Compound & Symmetry & System & Functional & Average volume per atom [Å^3/atom] \\
\hline
Bi1 Sb1 Ta2 Ti2 & I4mm & - & DFT (r2SCAN) & 21 \\
Cu1 Fe1 Ir6 & P4/mmm & - & DFT (r2SCAN) & 14 \\
Bi1 Ti1 Zr1 & P4/nmm & - & DFT (r2SCAN) & 23 \\
CoAl3 & P63/mmc & +1.5% uniaxial strain along [0001] & rMS-RPBEl & 14 \\
Ag3 Li4 Rh1 & R-3m & - & mBEEF & 14 \\
Nb2GaC MAX phase & P63/mmc & - & OFR2 & 14 \\
Ag12 Cu1 In3 & P4/mmm & uniaxially strained by -2.4% along [110] & PET-OMAD-S (machine-learned potential) & 17 \\
YbPt5 & P6/mmm & +2.4% uniaxial strain along [0001] & TPSS & 18 \\